crystal, space group, case, method, remark, result
α-Al2O3, "R-3c, no. 167", "silver at an interstitial site (Ag_i), charge +2, spin 1/2, about Ci symmetry", HSE06 hybrid DFT, -, total silver spin population 0.46 electrons; total aluminum spin population -0.01 electrons; total oxygen spin population 0.55 electrons
wurtzite ZnO, -, "sodium-silver pair (NaZn–AgZn), charge -1, spin 1/2, about Cs symmetry", r2SCAN on HSE06 geometries, sensitive to the k-mesh, total silver spin population 0.37 electrons; total sodium spin population 0.00 electrons; total oxygen spin population 0.59 electrons; total zinc spin population 0.04 electrons
ordered Hf0.5Zr0.5O2, "Pc, no. 7", "silver replacing hafnium (AgHf), polar orthorhombic phase, Hf and Zr in alternate (001) planes, charge 0, spin 1/2, about C1 symmetry", DD-PBE0 on HSE06 geometries, -, total silver spin population 0.04 electrons; total hafnium spin population -0.01 electrons; total oxygen spin population 0.98 electrons; total zirconium spin population -0.02 electrons